DFT results

We ran r2SCAN on the Si-site vacancy at the Si-terminated surface of the MnP-type RhSi(011) slab (ideal bulk truncation, energetically most favorable termination) (remark: this method missed its lab check on pure metals' adatoms) and found that its diffusion barrier Em along [100] is 2.44 eV, its Ea of diffusion ∥ [100], formation energy included, stoichiometric crystal at 300 °C is 3.76 eV, its migration barrier across [100] is 1.59 eV and its ΔEf + ΔEm for diffusive transport perpendicular to [100], stoichiometric crystal at 300 °C is 2.91 eV.

When interstitial ruthenium (Ru_i) diffusion in nickel monosilicide (space group Pnma) (lattice parameters b < a < c) is calculated with RPBE on r²SCAN geometries (remark: not checked against measurements), the diffusion barrier along [010] is 2.72 eV, the upper bound on Em for in-plane migration in (001) is 3.18 eV, the upper limit on the migration energy for diffusion in all three dimensions is 3.18 eV, the solution energy at the highest saddle point, relative to bulk Ru is 3.21 eV, the energy of the true interstitial relative to the lowest-energy configuration, in which it occupies a host site is 1.85 eV and the migration barrier for purely interstitial diffusion, without occupying a host lattice site is 1.72 eV.

We ran HSE06 on interstitial oxygen (O_i) diffusion in aluminum arsenide (path: the lowest for long-range travel, charge -2) (remark: not checked against measurements) and found that its barrier height for migration is 2.44 eV.

When vacancy-mediated migration of nickel in zirconium nitride (space group Fm-3m) (replacing zirconium, with a zirconium-site vacancy as its partner) is calculated with RPBE on r²SCAN geometries (remark: not checked against measurements; activation energies built on it missed their lab check), the barrier to long-range 3D migration is 2.43 eV and the peak energy of the highest impurity–vacancy exchange step, measured from the most strongly bound impurity–vacancy pair is 2.43 eV.

We ran r2SCAN on interstitial zinc (Zn_i) diffusion in ordered Hf0.5Zr0.5O2 (space group Pc) (an ordered alloy, path: the lowest for long-range travel along one line, charge +2) (remark: not checked against measurements) and found that its barrier height for migration is 1.65 eV.

When the Co adatom on Si-terminated fluorite CoSi2(311) (ideal cut, lowest-energy termination) is calculated with RPBE (remark: the same calculation in r2SCAN missed its lab check on pure metals' adatoms; its lowest form is Si vacancy plus Si adatom plus Co adatom; a lower path may exist; this ideal face wouldn't be stable in equilibrium), the migration barrier across [0-11] is 2.18 eV, the ΔEf + ΔEm for diffusive transport perpendicular to [0-11], stoichiometric crystal at 300 °C is 2.44 eV and the TS energy across [0-11] relative to the unreconstructed defect is 2.01 eV.

When Co-Si divacancy in CoSi (space group P213) is calculated with PBEsol (remark: the same calculation in r2SCAN missed its lab check on diffusion in compounds; a lower path may exist), the barrier height for migration is 1.42 eV and the Q (formation plus migration), stoichiometric crystal at 300 °C is 4.39 eV.

When diffusion of the Sc self-interstitial along the coincidence interface of Al3Sc(111) with Ti-terminated TiN(111) (1:4 surface unit cells, twist angle 0°, in-plane strain in TiN of -3.4% and -3.4%) is calculated with RPBE (remark: the same calculation in r2SCAN missed its lab check; an idealized interface; a path might leave an antisite behind; may depend on the cell's width), the diffusion barrier along [10-1] is 0.91 eV and the diffusion barrier along [-12-1] is 0.91 eV.

We ran RPBE on r²SCAN geometries on interstitial nickel (Ni_i) diffusion in pentatitanium trisilicide (space group P63/mcm) (remark: not checked against measurements) and found that its diffusion barrier along [001] is 0.26 eV, its barrier to long-range 3D migration is 2.24 eV and its solution energy at the highest saddle point, relative to bulk Ni is 0.73 eV.

We ran PBEsol on r²SCAN geometries on vacancy-mediated migration of molybdenum in niobium carbide (space group Fm-3m) (replacing niobium, with a niobium-site vacancy as its partner) (remark: not checked against measurements; the ideal crystal is unstable in this method; activation energies built on it missed their lab check) and found that its barrier to long-range 3D migration is 4.90 eV and its peak energy of the highest impurity–vacancy exchange step, measured from the most strongly bound impurity–vacancy pair is 4.63 eV.

We ran RPBE on diffusion of the Mo self-interstitial along the (114)[1-10] symmetric tilt grain boundary in C11b MoSi2 (remark: not checked against measurements; a path might leave an antisite behind; may depend on the cell's width) and found that its diffusion barrier along [22-1] is 2.35 eV, its lowest-direction migration energy relative to bulk is 0.97 eV and its migration barrier in the easiest direction minus the bulk's, plus the segregation energy is -4.37 eV.

When interstitial molybdenum (Mo_i) diffusion in silicon (path: the lowest for long-range travel, charge 0) is calculated with r2SCAN (remark: a change of spin could lower the barrier), the barrier height for migration is 2.23 eV.